* Ga<sub>2</sub>NP in P3m1, trigonal, on the lattice of Al2NP: GGA-PBEsol lowest optical phonon at the zone centre (negative if imaginary) 85.05 cm⁻¹
* cubic BaTiO3 in Pm-3m, -0.5% uniaxial strain along [110]: PET-MAD-S 1.6 (machine-learned potential) lowest optical phonon at the zone centre (negative if imaginary) -214.6 cm⁻¹
* TaGe2 in I4/mmm, +3% uniaxial strain along [100], other dimensions held: rev-vdW-DF2 lowest optical phonon at the zone centre (negative if imaginary) 139.1 cm⁻¹
* CuZn2GaS4 in I-42m, -1% uniaxial strain along [001]: GGA-PBEsol lowest optical phonon at the zone centre (negative if imaginary) 85.64 cm⁻¹